Calculations on RuPt (space group P3̄m1, trigonal) with r²SCAN+rVV10 yield a V/N of 14.4 Å^3/atom.